Relaxed structures from a DFT study of CoCp2 adsorbed on Si(111), with one Cl on each top Si atom

They can include metastable forms and reference structures, such as a clean host or a free molecule. Learned potentials proposed many of the starting structures, and made any amorphous part.

A slab (C10Cl9CoH19Si54, net moment 1 μB), relaxed in r2SCAN+rVV10 with the first 27 atoms held:
93
Lattice="11.531 0 0 -5.7655 9.9862 0 0 0 32" pbc="T T F"
H 1.921 1.11 5
H 5.765 1.11 5
H 9.609 1.11 5
H 0 4.439 5
H 3.843 4.439 5
H 7.687 4.439 5
H -1.922 7.767 5
H 1.921 7.767 5
H 5.765 7.767 5
Si 1.922 1.11 6.495
Si 5.766 1.11 6.495
Si 9.609 1.11 6.495
Si 0 4.438 6.495
Si 3.844 4.438 6.495
Si 7.687 4.438 6.495
Si -1.922 7.767 6.495
Si 1.922 7.767 6.495
Si 5.766 7.767 6.495
Si 0 0 7.28
Si 3.844 0 7.28
Si 7.687 0 7.28
Si -1.922 3.329 7.28
Si 1.922 3.329 7.28
Si 5.766 3.329 7.28
Si -3.844 6.657 7.28
Si 0 6.657 7.28
Si 3.844 6.657 7.28
Si 0.002 0 9.629
Si -1.919 3.329 9.628
Si 1.923 3.327 9.627
Si 5.769 3.328 9.627
Si -3.839 6.66 9.627
Si 0 6.658 9.626
Si 3.846 6.658 9.627
Si -1.921 9.983 9.626
Si 1.924 9.985 9.628
Si 0.006 2.216 10.406
Si 3.851 2.213 10.397
Si 7.695 2.216 10.403
Si -1.916 5.545 10.405
Si 1.926 5.546 10.396
Si 5.776 5.546 10.396
Si -3.838 8.875 10.407
Si 0.006 8.874 10.403
Si 3.85 8.874 10.405
Si 3.852 2.209 12.749
Si 1.924 5.548 12.748
Si 5.781 5.55 12.748
Si 0.008 2.214 12.762
Si 7.699 2.214 12.758
Si -1.913 5.546 12.761
Si -3.834 8.875 12.763
Si 0.005 8.872 12.758
Si 3.852 8.875 12.76
Si 1.934 1.107 13.524
Si 5.778 1.104 13.515
Si 9.621 1.104 13.528
Si 0.011 4.433 13.519
Si 3.856 4.434 13.471
Si 7.699 4.431 13.517
Si -1.912 7.762 13.528
Si 1.932 7.763 13.515
Si 5.777 7.764 13.52
Cl 1.949 1.118 15.603
Cl 5.793 1.094 15.596
Cl 9.629 1.099 15.601
Cl 0.01 4.442 15.6
Cl 3.864 4.44 15.554
Cl 7.708 4.421 15.599
Cl -1.914 7.762 15.601
Cl 1.915 7.765 15.596
Cl 5.78 7.757 15.598
H 3.507 6.557 17.549
H 4.295 2.42 17.576
H 1.938 3.696 17.589
H 5.862 5.28 17.561
C 5.329 5.611 18.439
C 4.068 6.294 18.433
C 3.741 2.697 18.46
C 2.48 3.379 18.467
Co 3.909 4.502 19.429
C 4.132 2.477 19.803
C 2.096 3.583 19.815
C 5.726 5.429 19.786
C 3.688 6.532 19.776
H 5.047 2.009 20.13
H 6.613 4.916 20.123
H 2.772 6.998 20.104
H 1.21 4.097 20.153
C 3.141 3.069 20.645
C 4.688 5.954 20.616
H 3.169 3.11 21.723
H 4.669 5.93 21.695

A slab (C10Cl9CoH19Si54, net moment 1 μB), relaxed in r2SCAN+rVV10 with the first 27 atoms held:
93
Lattice="11.531 0 0 -5.7655 9.9862 0 0 0 32" pbc="T T F"
H 1.921 1.11 5
H 5.765 1.11 5
H 9.609 1.11 5
H 0 4.439 5
H 3.843 4.439 5
H 7.687 4.439 5
H -1.922 7.767 5
H 1.921 7.767 5
H 5.765 7.767 5
Si 1.922 1.11 6.495
Si 5.766 1.11 6.495
Si 9.609 1.11 6.495
Si 0 4.438 6.495
Si 3.844 4.438 6.495
Si 7.687 4.438 6.495
Si -1.922 7.767 6.495
Si 1.922 7.767 6.495
Si 5.766 7.767 6.495
Si 0 0 7.28
Si 3.844 0 7.28
Si 7.687 0 7.28
Si -1.922 3.329 7.28
Si 1.922 3.329 7.28
Si 5.766 3.329 7.28
Si -3.844 6.657 7.28
Si 0 6.657 7.28
Si 3.844 6.657 7.28
Si 3.846 -0.001 9.629
Si -1.921 3.327 9.627
Si 1.924 3.327 9.627
Si 5.767 3.328 9.628
Si -3.843 6.659 9.626
Si 0.002 6.657 9.627
Si 3.848 6.658 9.626
Si -5.763 9.982 9.626
Si 1.923 9.984 9.628
Si 0.005 2.212 10.396
Si 3.85 2.216 10.405
Si 7.692 2.215 10.403
Si -1.919 5.545 10.396
Si 1.931 5.546 10.396
Si 5.772 5.545 10.403
Si -3.837 8.874 10.406
Si 0.006 8.873 10.406
Si 3.85 8.873 10.405
Si 0.008 2.207 12.748
Si -1.921 5.548 12.748
Si 1.936 5.547 12.748
Si 3.853 2.213 12.76
Si 7.692 2.212 12.758
Si 5.774 5.547 12.758
Si -3.836 8.872 12.762
Si 0.007 8.873 12.761
Si 3.853 8.871 12.76
Si 1.933 1.105 13.521
Si 5.775 1.103 13.528
Si 9.618 1.104 13.517
Si 0.01 4.432 13.471
Si 3.856 4.433 13.515
Si 7.697 4.43 13.514
Si -1.911 7.761 13.522
Si 1.932 7.762 13.518
Si 5.777 7.762 13.528
Cl 1.932 1.111 15.6
Cl 5.775 1.097 15.602
Cl 9.612 1.1 15.598
Cl 0.015 4.432 15.554
Cl 3.873 4.444 15.596
Cl 7.687 4.421 15.595
Cl -1.906 7.747 15.6
Cl 1.951 7.759 15.599
Cl 5.785 7.763 15.601
H -0.274 2.333 17.57
H 2.003 3.744 17.561
H -1.964 5.129 17.552
H 0.313 6.54 17.593
C 0.274 2.638 18.449
C 1.492 3.393 18.444
C -1.459 5.471 18.442
C -0.242 6.226 18.465
Co 0.011 4.427 19.429
C -0.088 2.392 19.796
C 1.881 3.613 19.788
C -1.861 5.239 19.781
C 0.11 6.457 19.817
H -0.973 1.874 20.133
H 2.739 4.178 20.116
H 8.808 4.672 20.096
H 0.992 6.97 20.166
C 0.879 3.037 20.627
C -0.865 5.805 20.634
H 0.862 3.071 21.706
H -0.858 5.76 21.712

A slab (C10Cl9CoH19Si54, net moment 1 μB), relaxed in r2SCAN+rVV10 with the first 27 atoms held:
93
Lattice="11.531 0 0 -5.7655 9.9862 0 0 0 32" pbc="T T F"
H 1.921 1.11 5
H 5.765 1.11 5
H 9.609 1.11 5
H 0 4.439 5
H 3.843 4.439 5
H 7.687 4.439 5
H -1.922 7.767 5
H 1.921 7.767 5
H 5.765 7.767 5
Si 1.922 1.11 6.495
Si 5.766 1.11 6.495
Si 9.609 1.11 6.495
Si 0 4.438 6.495
Si 3.844 4.438 6.495
Si 7.687 4.438 6.495
Si -1.922 7.767 6.495
Si 1.922 7.767 6.495
Si 5.766 7.767 6.495
Si 0 0 7.28
Si 3.844 0 7.28
Si 7.687 0 7.28
Si -1.922 3.329 7.28
Si 1.922 3.329 7.28
Si 5.766 3.329 7.28
Si -3.844 6.657 7.28
Si 0 6.657 7.28
Si 3.844 6.657 7.28
Si 0.002 0 9.627
Si 3.848 0 9.626
Si 7.687 0.001 9.626
Si -1.919 3.328 9.629
Si 1.924 3.327 9.628
Si 5.768 3.325 9.626
Si -3.841 6.656 9.627
Si 0.002 6.657 9.628
Si 3.844 6.655 9.627
Si 0.006 2.216 10.406
Si 3.85 2.216 10.404
Si 7.694 2.216 10.406
Si -1.916 5.545 10.405
Si 1.927 5.544 10.404
Si 5.771 5.541 10.396
Si -3.835 8.875 10.397
Si 0.007 8.873 10.403
Si 3.846 8.874 10.396
Si 5.773 5.535 12.747
Si -3.83 8.876 12.749
Si 3.844 8.876 12.747
Si 0.007 2.216 12.761
Si 3.854 2.214 12.759
Si 7.695 2.215 12.762
Si -1.913 5.542 12.761
Si 1.927 5.542 12.759
Si 0.009 8.875 12.758
Si 1.933 1.105 13.516
Si 5.777 1.105 13.527
Si 9.62 1.103 13.522
Si 0.01 4.432 13.528
Si 3.853 4.433 13.517
Si 7.698 4.433 13.521
Si -1.91 7.761 13.515
Si 1.932 7.759 13.516
Si 5.774 7.76 13.471
Cl 1.954 1.105 15.597
Cl 5.785 1.105 15.601
Cl 9.626 1.09 15.6
Cl 0.009 4.427 15.602
Cl 3.848 4.427 15.598
Cl 7.695 4.439 15.6
Cl -1.892 7.774 15.596
Cl 1.926 7.752 15.597
Cl 5.772 7.754 15.553
H -3.765 7.036 17.526
H -5.425 9.848 17.539
H 5.466 5.665 17.603
H 3.803 8.48 17.602
C 7.268 6.706 18.425
C 5.575 9.562 18.435
C 6.037 5.972 18.466
C 4.343 8.831 18.468
Co 5.829 7.78 19.426
C 5.7 5.753 19.824
C -3.839 6.936 19.757
C 3.986 8.631 19.824
C -5.556 9.818 19.769
H 1.112 0.336 20.076
H -2.963 7.488 20.058
H 4.813 5.257 20.187
H 3.126 8.086 20.181
C 6.697 6.39 20.625
C 5.02 9.198 20.631
H 6.705 6.439 21.703
H 5.063 9.175 21.71

A slab (C10Cl9CoH19Si54, net moment 1 μB), relaxed in r2SCAN+rVV10 with the first 27 atoms held:
93
Lattice="11.531 0 0 -5.7655 9.9862 0 0 0 32" pbc="T T F"
H 1.921 1.11 5
H 5.765 1.11 5
H 9.609 1.11 5
H 0 4.439 5
H 3.843 4.439 5
H 7.687 4.439 5
H -1.922 7.767 5
H 1.921 7.767 5
H 5.765 7.767 5
Si 1.922 1.11 6.495
Si 5.766 1.11 6.495
Si 9.609 1.11 6.495
Si 0 4.438 6.495
Si 3.844 4.438 6.495
Si 7.687 4.438 6.495
Si -1.922 7.767 6.495
Si 1.922 7.767 6.495
Si 5.766 7.767 6.495
Si 0 0 7.28
Si 3.844 0 7.28
Si 7.687 0 7.28
Si -1.922 3.329 7.28
Si 1.922 3.329 7.28
Si 5.766 3.329 7.28
Si -3.844 6.657 7.28
Si 0 6.657 7.28
Si 3.844 6.657 7.28
Si -1.922 3.329 9.626
Si 1.925 3.328 9.627
Si 5.77 3.33 9.626
Si -3.842 6.653 9.626
Si 0.002 6.655 9.628
Si 3.845 6.656 9.629
Si -5.764 9.984 9.627
Si -1.918 9.984 9.627
Si 1.925 9.985 9.628
Si 0.004 2.217 10.396
Si 3.854 2.217 10.396
Si 7.694 2.216 10.404
Si -1.916 5.544 10.404
Si 1.928 5.544 10.406
Si 5.771 5.545 10.407
Si -3.837 8.869 10.396
Si 0.008 8.872 10.403
Si 3.85 8.873 10.405
Si 0.002 2.218 12.748
Si 3.859 2.219 12.748
Si -3.836 8.864 12.748
Si 7.696 2.217 12.759
Si -1.916 5.542 12.759
Si 1.931 5.544 12.761
Si 5.774 5.543 12.762
Si 0.012 8.87 12.757
Si 3.851 8.87 12.761
Si 1.934 1.103 13.471
Si 5.778 1.101 13.515
Si 9.62 1.103 13.517
Si 0.011 4.433 13.517
Si 3.854 4.431 13.522
Si 7.697 4.433 13.528
Si -1.908 7.761 13.515
Si 1.934 7.76 13.528
Si 5.777 7.761 13.522
Cl 1.937 1.101 15.554
Cl 5.793 1.091 15.596
Cl 9.615 1.114 15.598
Cl -0.001 4.431 15.598
Cl 3.856 4.419 15.6
Cl 7.697 4.433 15.602
Cl -1.892 7.752 15.596
Cl 1.942 7.755 15.602
Cl 5.788 7.766 15.6
H -3.478 8.994 17.55
H -0.03 0.351 17.58
H 3.921 1.84 17.551
H 1.601 3.18 17.585
C 3.405 2.168 18.44
C -4.022 9.277 18.438
C 0.503 0.01 18.454
C 2.163 2.885 18.459
Co 1.962 1.082 19.425
C 0.123 0.207 19.805
C 3.808 1.95 19.779
C 1.803 3.112 19.81
C -3.634 9.036 19.777
H 10.782 0.741 20.149
H 4.685 1.409 20.099
H -2.729 8.545 20.098
H 0.905 3.6 20.156
C 2.793 2.489 20.63
C -4.61 9.645 20.626
H 2.785 2.445 21.708
H -4.579 9.673 21.705

A slab (C10Cl9CoH19Si54, net moment 1 μB), relaxed in r2SCAN+rVV10 with the first 27 atoms held:
93
Lattice="11.531 0 0 -5.7655 9.9862 0 0 0 32" pbc="T T F"
H 1.921 1.11 5
H 5.765 1.11 5
H 9.609 1.11 5
H 0 4.439 5
H 3.843 4.439 5
H 7.687 4.439 5
H -1.922 7.767 5
H 1.921 7.767 5
H 5.765 7.767 5
Si 1.922 1.11 6.495
Si 5.766 1.11 6.495
Si 9.609 1.11 6.495
Si 0 4.438 6.495
Si 3.844 4.438 6.495
Si 7.687 4.438 6.495
Si -1.922 7.767 6.495
Si 1.922 7.767 6.495
Si 5.766 7.767 6.495
Si 0 0 7.28
Si 3.844 0 7.28
Si 7.687 0 7.28
Si -1.922 3.329 7.28
Si 1.922 3.329 7.28
Si 5.766 3.329 7.28
Si -3.844 6.657 7.28
Si 0 6.657 7.28
Si 3.844 6.657 7.28
Si 7.69 -0.001 9.629
Si -1.92 3.328 9.628
Si 1.923 3.327 9.627
Si 5.768 3.327 9.628
Si -3.839 6.658 9.626
Si 0.001 6.658 9.626
Si 3.846 6.657 9.627
Si -5.763 9.984 9.628
Si -1.919 9.982 9.626
Si 0.005 2.215 10.403
Si 3.849 2.212 10.396
Si 7.694 2.216 10.405
Si -1.915 5.545 10.404
Si 1.925 5.545 10.397
Si 5.775 5.546 10.396
Si -3.837 8.873 10.404
Si 0.008 8.874 10.406
Si 3.85 8.873 10.406
Si 3.852 2.207 12.748
Si 1.924 5.547 12.748
Si 5.781 5.548 12.747
Si 0.005 2.213 12.757
Si 7.697 2.213 12.761
Si -1.913 5.546 12.759
Si -3.833 8.871 12.759
Si 0.009 8.872 12.762
Si 3.851 8.873 12.761
Si 1.931 1.104 13.515
Si 5.777 1.104 13.521
Si 9.619 1.103 13.528
Si 0.011 4.43 13.515
Si 3.856 4.432 13.471
Si 7.7 4.432 13.517
Si -1.909 7.762 13.528
Si 1.934 7.76 13.522
Si 5.777 7.762 13.517
Cl 1.922 1.096 15.596
Cl 5.774 1.109 15.6
Cl 9.618 1.099 15.602
Cl 0.003 4.42 15.596
Cl 3.865 4.431 15.553
Cl 7.713 4.443 15.598
Cl 1.941 7.748 15.601
Cl -1.902 7.762 15.601
Cl 5.796 7.761 15.598
H 3.528 2.339 17.535
H 1.89 5.171 17.54
H 5.844 3.684 17.595
H 4.211 6.508 17.601
C 4.064 2.617 18.43
C 2.4 5.494 18.435
C 5.303 3.337 18.462
C 3.641 6.209 18.468
Co 3.834 4.402 19.427
C 3.664 2.367 19.764
C 5.669 3.527 19.817
C 1.985 5.268 19.77
C 3.99 6.428 19.823
H 2.756 1.873 20.074
H 1.105 4.726 20.078
H 6.537 4.06 20.173
H 4.886 6.914 20.179
C 4.631 2.971 20.626
C 2.992 5.803 20.631
H 4.591 2.992 21.705
H 2.992 5.754 21.71

A slab (C10Cl9CoH19Si54, net moment 1 μB), relaxed in r2SCAN+rVV10 with the first 27 atoms held:
93
Lattice="11.531 0 0 -5.7655 9.9862 0 0 0 32" pbc="T T F"
H 1.921 1.11 5
H 5.765 1.11 5
H 9.609 1.11 5
H 0 4.439 5
H 3.843 4.439 5
H 7.687 4.439 5
H -1.922 7.767 5
H 1.921 7.767 5
H 5.765 7.767 5
Si 1.922 1.11 6.495
Si 5.766 1.11 6.495
Si 9.609 1.11 6.495
Si 0 4.438 6.495
Si 3.844 4.438 6.495
Si 7.687 4.438 6.495
Si -1.922 7.767 6.495
Si 1.922 7.767 6.495
Si 5.766 7.767 6.495
Si 0 0 7.28
Si 3.844 0 7.28
Si 7.687 0 7.28
Si -1.922 3.329 7.28
Si 1.922 3.329 7.28
Si 5.766 3.329 7.28
Si -3.844 6.657 7.28
Si 0 6.657 7.28
Si 3.844 6.657 7.28
Si -1.92 3.326 9.627
Si 1.926 3.326 9.627
Si 5.769 3.328 9.628
Si -3.843 6.657 9.626
Si 0.003 6.657 9.627
Si 3.849 6.658 9.626
Si -1.919 9.984 9.628
Si 1.924 9.985 9.629
Si 5.767 9.982 9.626
Si 0.007 2.212 10.396
Si 3.852 2.215 10.403
Si 7.694 2.215 10.406
Si -1.918 5.545 10.396
Si 1.932 5.545 10.396
Si 5.772 5.544 10.404
Si -3.837 8.873 10.404
Si 0.007 8.873 10.405
Si 3.849 8.873 10.406
Si 0.009 2.206 12.747
Si -1.919 5.546 12.748
Si 1.938 5.547 12.748
Si 3.856 2.212 12.757
Si 7.696 2.213 12.761
Si 5.774 5.545 12.759
Si -3.837 8.87 12.758
Si 0.01 8.873 12.761
Si 3.853 8.871 12.762
Si 1.936 1.103 13.515
Si 5.778 1.102 13.528
Si 9.621 1.103 13.521
Si 0.013 4.431 13.471
Si 3.856 4.429 13.515
Si 7.698 4.431 13.517
Si -1.911 7.761 13.516
Si 1.933 7.76 13.521
Si 5.776 7.761 13.528
Cl 1.952 1.095 15.596
Cl 5.786 1.098 15.601
Cl 9.634 1.107 15.6
Cl 0.02 4.427 15.553
Cl 3.87 4.42 15.597
Cl 7.693 4.442 15.598
Cl 1.935 7.747 15.6
Cl -1.923 7.761 15.597
Cl 5.775 7.761 15.601
H 0.39 2.342 17.565
H -1.943 3.658 17.566
H 2.007 5.172 17.572
H -0.318 6.502 17.561
C -0.165 2.624 18.447
C -1.414 3.328 18.447
C 0.233 6.218 18.445
C 1.477 5.506 18.451
Co 0.032 4.42 19.426
C 0.212 2.389 19.793
C -1.802 3.535 19.792
C 1.866 5.305 19.799
C -0.149 6.449 19.788
H 1.117 1.906 20.124
H 8.851 4.065 20.126
H 2.743 4.775 20.135
H -1.056 6.932 20.117
C -0.775 2.996 20.628
C 0.836 5.843 20.629
H -0.755 3.03 21.707
H 0.812 5.811 21.707
